{"formula": "beta-SiC", "case": "+1.2% strain applied along the [001] axis", "experimental value": "unstrained SiC (cubic, F-43m): density = 3.2 g/cm³ (298 K)", "xc": "DFT (PBEsol)", "density ρ [g cm⁻³]": 3.196, "average nearest-neighbor distance [Å]": 1.891, "shortest Si–neighbor distance in the first coordination shell [Å]": 1.891, "largest Si–ligand distance in the first coordination shell [Å]": 1.891, "average Poisson strain [%]": -0.303}
{"formula": "rhombohedral Mg2TiSiO6", "sg": "R3", "xc": "DFT (PBEsol)", "density ρ [g cm⁻³]": 3.857, "average nearest-neighbor distance [Å]": 1.857, "lattice constant a [Å]": 4.922, "c lattice constant [Å]": 13.58, "avg. NN distance at the Si site (6 neighbors) [Å]": 1.811}